Simulation summary

r²SCAN+rVV10//rev-vdW-DF2 run on atomic oxygen adsorbed on the Ir(111) surface at a cyclopentadienyl precoverage of 1.9 nm⁻², 1.61 nm² surface supercell (remark: the same calculation in rev-vdW-DF2 missed its lab check on clean surfaces; the layer has a lower arrangement that the search missed) finished: formation energy (against H2O(g) and H2(g)) = 0.41 eV
rev-vdW-DF2 run on cyclo[CH(O)CHCHCH2CHCH] adsorbed on Rh(100) (remark: this method missed its lab check) finished: formation energy (against H2O(g), CH4(g) and H2(g)) = 4.76 eV